Crystal	System	Functional	Remark	Result
melt-quenched amorphous InGaZnO₄ (quench rate 3 K/ps)	Ga atom (bonded to 5 O; 3.82 Å from the defect) at an O vacancy holding two H (charge +2; as one H on metal and a hydroxyl; the missing O was bonded to 1 In, 1 Ga and 2 Zn; nearest metals Ga at 1.9 Å, Zn at 2.1 Å, Zn at 2.5 Å, In at 2.6 Å and Ga at 3.5 Å)	HSE06 on r²SCAN geometries	such values missed their lab check; a learned potential made the glass; includes a lasting rearrangement of the glass; the sign means little, as η is near 1	⁷¹Ga NMR quadrupolar coupling parameter C_Q -12.9 MHz
Ga₂O₃ in the amorphous state	Ga atom (bonded to 4 O at 1.80 to 1.85 Å) (the lower in coupling of 2 such), melt-quench model no. 4, without defects	HSE06 on r²SCAN geometries	such values missed their lab check; a learned potential made the glass	⁷¹Ga NMR quadrupolar coupling parameter C_Q -6.8 MHz
amorphous mixed oxide of indium, gallium and zinc in the atomic proportions 1:2:1	Ga atom (bonded to 4 O; 3.18 Å from the defect) at interstitial H (charge -1; as a hydroxyl; nearest metals Zn at 2.5 Å, Zn at 2.5 Å, Zn at 2.5 Å, Ga at 3.2 Å and Ga at 3.2 Å)	r2SCAN meta-GGA	such values missed their lab check; a learned potential made the glass; metals trap two of the electrons, and in HSE06 such forms are almost never as stable as charge +1; includes a lasting rearrangement of the glass	⁷¹Ga NMR quadrupolar coupling parameter C_Q 14.6 MHz; electric field gradient asymmetry parameter 0.31
amorphous mixed oxide of indium, gallium and zinc in the atomic proportions 2:2:1	Ga atom (neighbours O at 1.82, 1.83, 1.85 and 1.96 Å; nearest metal Zn at 2.89 Å; 2.39 Å from the defect) at interstitial H (charge +1; as a hydroxyl; nearest metals Ga at 2.4 Å, Ga at 2.4 Å, In at 2.9 Å, In at 3.1 Å and Ga at 3.1 Å)	HSE06 on r²SCAN geometries	such values missed their lab check; a learned potential made the glass	⁷¹Ga NMR quadrupolar coupling parameter C_Q 27.3 MHz; electric field gradient asymmetry parameter 0.36